Simulation summary

According to ωB97M-V//ωB97X-D3(BJ), gaseous SeO2Cl (name: chlorodioxoselenium) has an energy change of the anion on relaxation from the neutral geometry of -0.55 eV.
At the ωB97M-V//ωB97X-D3(BJ) level, gaseous Ni(C2H4) (name: (ethylene)nickel) (remark: more diffuse functions might bind the anion more) shows an energy change of the anion on relaxation from the neutral geometry of 0.00 eV.
According to ωB97M-V//ωB97X-D3(BJ), gaseous ICl2 (name: iodine dichloride) has an energy change of the anion on relaxation from the neutral geometry of -0.86 eV.
According to ωB97M-V//ωB97X-D3(BJ), gaseous Ru(allyl)I (name: (allyl)iodoruthenium) has an energy change of the anion on relaxation from the neutral geometry of -0.09 eV.
At the ωB97M-V//ωB97X-D3(BJ) level, gaseous SnCl4(PH3) (name: tetrachloro(phosphine)tin) shows an energy change of the anion on relaxation from the neutral geometry of -1.20 eV.
According to ωB97M-V//ωB97X-D3(BJ), gaseous Co(allyl) (name: (allyl)cobalt) (remark: a ground state's spin is unsure) has an energy change of the anion on relaxation from the neutral geometry of -0.03 eV.
According to ωB97M-V//ωB97X-D3(BJ), gaseous RuMeCl2 (name: dichloro(methyl)ruthenium) has an energy change of the anion on relaxation from the neutral geometry of -0.16 eV.
According to ωB97M-V//ωB97X-D3(BJ), gaseous MoMe2 (name: dimethylmolybdenum) (remark: a ground state's spin is unsure; spin-contaminated) has an energy change of the anion on relaxation from the neutral geometry of -0.03 eV.